First-principles data

crystal	symmetry	system	method	cell volume per atom [Å³/atom]
Rh4NiIrAl6	I4/mmm	-	r²SCAN-L	13.2
Sn₃C₅	No. 215	-	DFT-PBEsol	12.8
Hf2PdCu2	I4/mmm	-	HSE03	16.5
Cd2Be2S3Se	Amm2	-	MACE-MPA-0 (machine-learned potential)	20.4
Ag₂CuNbTe₄	No. 111	-	DFT-PBEsol	28.9
TiPdSi	No. 189	-	MACE-MPA-0 (machine-learned potential)	14.9
TaVGa₂	No. 38	-0.8% biaxial strain in the (001) plane	MS-PBEl	15.2
Li₈SF₆	No. 148	-	DFT-HSE06	10.6
AgCu₂PS₄	No. 31	-	DFT-r2SCAN	18.5
MgSbS	No. 31	-	DFT-r2SCAN	23.2
MgLu3O	Pmmm	-	r²SCAN+D3(BJ)	20.9
Ti₂W₃	No. 166	+2% biaxial strain in the (0001) plane	DFT-HSE06	16.2